When Hf1 S5 Sc2 (Cmcm, No. 63) is calculated with r2SCAN with spin–orbit coupling, the valence-band spin splitting is 0.00 meV, the valence-band spin-splitting coefficient α is 0.00 eV Å, the spin-orbit-induced spin splitting in the conduction band is 0.00 meV and the spin-splitting strength α in the conduction band is 0.00 eV Å. We ran r2SCAN with spin–orbit coupling on SrMgBiH (P4/nmm) and found that its valence-band spin splitting is 0.00 meV, its valence-band spin-splitting coefficient α is 0.00 eV Å, its spin-orbit-induced spin splitting in the conduction band is 0.00 meV and its spin-splitting strength α in the conduction band is 0.00 eV Å. When Si1 Te4 Zn2 (I-42m, No. 121) is calculated with r2SCAN with spin–orbit coupling, the valence-band spin splitting is 0.00 meV, the valence-band spin-splitting coefficient α is 0.10 eV Å, the spin-orbit-induced spin splitting in the conduction band is 2 meV and the spin-splitting strength α in the conduction band is 0.09 eV Å. When Ag1 Cs1 F6 Ti1 (P312, No. 149) is calculated with r2SCAN with spin–orbit coupling, the valence-band spin splitting is 3 meV and the spin-orbit-induced spin splitting in the conduction band is 0.00 meV. We ran r2SCAN with spin–orbit coupling on C15H20O4S (P-1, No. 2) and found that its valence-band spin splitting is 0.00 meV, its valence-band spin-splitting coefficient α is 0.00 eV Å, its spin-orbit-induced spin splitting in the conduction band is 0.00 meV and its spin-splitting strength α in the conduction band is 0.00 eV Å. When H5 K3 Pt1 (P4/mbm, No. 127) is calculated with r2SCAN with spin–orbit coupling, the valence-band spin splitting is 0.00 meV, the valence-band spin-splitting coefficient α is 0.00 eV Å, the spin-orbit-induced spin splitting in the conduction band is 0.00 meV and the spin-splitting strength α in the conduction band is 0.00 eV Å. We ran r2SCAN with spin–orbit coupling on C9H14BrNO (Cc, No. 9) and found that its valence-band spin splitting is 2 meV and its spin-orbit-induced spin splitting in the conduction band is 2 meV. We ran r2SCAN with spin–orbit coupling on Mo1 O4 Rb1 Tl1 (P2_1/m, No. 11) and found that its valence-band spin splitting is 0.00 meV, its valence-band spin-splitting coefficient α is 0.00 eV Å, its spin-orbit-induced spin splitting in the conduction band is 0.00 meV and its spin-splitting strength α in the conduction band is 0.00 eV Å. When As1 Li1 S3 Sr1 (P2_1/c, No. 14) is calculated with r2SCAN with spin–orbit coupling, the valence-band spin splitting is 0.00 meV, the valence-band spin-splitting coefficient α is 0.00 eV Å, the spin-orbit-induced spin splitting in the conduction band is 0.00 meV and the spin-splitting strength α in the conduction band is 0.00 eV Å. We ran r2SCAN with spin–orbit coupling on Ba3 Br8 Rb2 (C2/m, No. 12) and found that its valence-band spin splitting is 0.00 meV, its valence-band spin-splitting coefficient α is 0.00 eV Å, its spin-orbit-induced spin splitting in the conduction band is 0.00 meV and its spin-splitting strength α in the conduction band is 0.00 eV Å. When C12H12N2O5S (P-1, No. 2) is calculated with r2SCAN with spin–orbit coupling, the valence-band spin splitting is 0.00 meV, the valence-band spin-splitting coefficient α is 0.00 eV Å, the spin-orbit-induced spin splitting in the conduction band is 0.00 meV and the spin-splitting strength α in the conduction band is 0.00 eV Å. When Ge1 Li2 Mg1 Se4 (Pmn2_1, No. 31) is calculated with r2SCAN with spin–orbit coupling, the valence-band spin splitting is 0.00 meV, the valence-band spin-splitting coefficient α is 0.13 eV Å and the spin-orbit-induced spin splitting in the conduction band is 0.00 meV. We ran r2SCAN with spin–orbit coupling on C12H10N4O2 (P2_1/c, No. 14) and found that its valence-band spin splitting is 0.00 meV, its valence-band spin-splitting coefficient α is 0.00 eV Å, its spin-orbit-induced spin splitting in the conduction band is 0.00 meV and its spin-splitting strength α in the conduction band is 0.00 eV Å. We ran r2SCAN with spin–orbit coupling on Mg1 S3 Si1 (P2_1/m, No. 11) and found that its valence-band spin splitting is 0.00 meV, its valence-band spin-splitting coefficient α is 0.00 eV Å, its spin-orbit-induced spin splitting in the conduction band is 0.00 meV and its spin-splitting strength α in the conduction band is 0.00 eV Å. We ran r2SCAN with spin–orbit coupling on C17H19NO3 (P2_1, No. 4) and found that its valence-band spin splitting is 0.00 meV and its spin-orbit-induced spin splitting in the conduction band is 0.00 meV. We ran r2SCAN with spin–orbit coupling on Cl5 Fr1 Tl4 (Immm, No. 71) and found that its valence-band spin splitting is 0.00 meV, its valence-band spin-splitting coefficient α is 0.00 eV Å, its spin-orbit-induced spin splitting in the conduction band is 0.00 meV and its spin-splitting strength α in the conduction band is 0.00 eV Å.